First-principles data

fergusonite YNbO4 in C2/c, H substituting for O (4-fold site), 1 in 16; r2SCAN; theoretical max. energy gap near E_F: 3.134 eV; theoretical energy gap between occupied and unoccupied states: 0.629 eV [measured: undoped YNbO4 (C2/c): band gap = 4.1 eV]
tetragonal V2Sn(100) surface in I4/mmm, No. 139, thickness t = 6.5 Å; mBEEF; electron work function: 3.93 eV